Calculated properties

Compound & Symmetry & Functional & Average self-force constant of La [N/m] & Average self-force constant of Mn [N/m] & Average self-force constant of Al [N/m] & Average self-force constant of Se [N/m] \\
\hline
lanthanum manganese aluminum selenide La3MnAlSe7 & P63 & r²SCAN+rVV10 & 103 & 63 & 180 & 101 \\